Calculated properties

Task: estimate the r2SCAN0 result for wurtzite cadmium selenide (-0.5% equibiaxial strain in (0001)).
Answer: calculated band-gap energy 2.61 eV
When unstrained CdSe (hexagonal, P63mc) is measured, the band gap is 1.7 eV.

Task: estimate the PBEsol result for cubic TiNiCoAl in No. 216 (pressure: 8 GPa).
Answer: calculated band-gap energy 0.00 eV

Task: estimate the optB88-vdW result for rhombohedral SrMg<sub>2</sub>TeO<sub>6</sub> in No. 148 (pressure: 10 GPa).
Answer: calculated band-gap energy 3.62 eV

Q: What does r2SCAN+rVV10 give for Mn4S3Se in Cm (remark: not the ground state)?
A: The calculated band-gap energy is 0.61 eV.

Task: estimate the HSE06 result for NiIn2 in Fm-3m (+1% biaxial strain in the (001) plane).
Answer: calculated band-gap energy 0.00 eV

Q: What does r2SCAN+rVV10 give for orthorhombic Mg<sub>3</sub>STe<sub>2</sub> in No. 44?
A: The calculated band-gap energy is 2.58 eV.

Task: estimate the HSE06 result for trigonal RuTeF in No. 156 (remark: doubtful).
Answer: calculated band-gap energy 0.83 eV

Q: What does HSE06 give for tetragonal La<sub>3</sub>Zn<sub>2</sub> in No. 139?
A: The calculated band-gap energy is 0.00 eV.

Task: estimate the GLLB-SC result for trigonal Zn<sub>2</sub>STe in No. 156 (uniaxially strained by +3% along [0001]).
Answer: calculated band-gap energy 0.62 eV
Experimentally, unstrained ZnS0.5Te0.5 (alloy) has a band gap of 2.36 eV.

Q: What does DD-PBE0 give for RbTlS5 in Cm?
A: The calculated band-gap energy is 2.83 eV.

Q: What does DD-r2SCANH give for 4H-zinc sulfide (uniaxially strained by -0.5% along [0001]) (remark: doubtful: the result may owe much to the strain of another method's geometry)?
A: The calculated band-gap energy is 3.77 eV.
Measurements on unstrained ZnS (4H, P63mc) find a band gap of 3.85 eV.

Task: estimate the LDA result for trigonal Pt<sub>2</sub>Ag in No. 164.
Answer: calculated band-gap energy 0.00 eV

Q: What does BEEF-vdW give for TaMoW8 in P-1?
A: The calculated band-gap energy is 0.00 eV.

Q: What does HSE06 give for rhombohedral Lu<sub>2</sub>InS in No. 166?
A: The calculated band-gap energy is 0.00 eV.

Task: estimate the optB88-vdW result for tetragonal Ta<sub>2</sub>NbSi<sub>2</sub> in No. 127.
Answer: calculated band-gap energy 0.00 eV

Q: What does r2SCAN give for rhombohedral In<sub>7</sub>P<sub>2</sub>AsSb<sub>4</sub> in No. 160?
A: The calculated band-gap energy is 0.00 eV.